Calculated properties

Crystal & Symmetry & Method & Density [g/cm³] & Mean distance to the nearest neighbour [Å] & Lattice constant a [Å] & Lattice constant c [Å] & Mean distance from the Te site to its first shell of neighbours [Å] \\
\hline
Zn2GeTe3 & P3m1 & rev-vdW-DF2 & 5.120 & 2.691 & 4.328 & 11.72 & 2.715 \\